Computed values

an added W atom in a-SiCN:H (H content 39 at.%) (charge 0, mean over cells) was studied in r2SCAN (remark: not checked against measurements; the glass is a bond-switching model; charge or spin leaves the guest in some cells; an electronic state is unsure; a saddle is unconfirmed; a lower path may be missing), where its energy barrier to migrate 10 Å from the most stable site equals 6.63 eV.